Calculated properties

| Crystal | Symmetry | Case | Method | Remark | Result |
|---|---|---|---|---|---|
| TiN/AlN/TiN stack in short circuit ((0001)-oriented wurtzite film, Ti-terminated (111) electrodes) | - | 8 cation planes thick, rock-salt TiN strained to fit the film, abrupt single-domain model, with 2/3 N added for each outermost cation at its top interface, polarized away from the top interface, planes counted from the interface that the polarization points away from | r²SCAN+rVV10 | not checked against measurements; an electrode reconstructed | average Bader charge of the cations in cation plane 7 2.39 e; average Bader charge of the cations in cation plane 8 1.48 e |
| tantalum mononitride (TaN) | P6̄m2 | vacancy-mediated migration of lanthanum, at a Ta lattice site with a paired Ta vacancy, rich limits bounded by the pure elements or by spontaneously forming vacancies, no competing compounds included | optB86b-vdW on r²SCAN geometries | the same calculation in r2SCAN missed its lab check; may not be converged with the cell's size; a structure wasn't relaxed in its final electronic state; diffusion in real samples may be far faster | Ea for diffusion, equilibrium cv, Ta-rich 6.02 eV; Ea for diffusion, equilibrium cv, N-rich 3.35 eV |
| zircon-type ZrSiO₄ | - | yttrium dopant on a zirconium site paired with a fluorine dopant on an oxygen site, charge 0, atom: Y with 7 O at 2.16 to 2.40 Å and 1 F at 2.33 Å, part of the defect | r²SCAN | - | ground-state partial charge on yttrium from Bader analysis 2.30 e |
| Cu | Fm-3m | cleavage through a sheet of Ti on Cu sites in the (100) plane, 3.92 Ti per nm² or 1 per 4 primitive cells of the plane, neutral cell, cut between atomic planes 1.79 Å apart, with Ti on the relaxed surface after cleaving | r²SCAN | - | work function φ (of the face with Ti) 3.9 eV |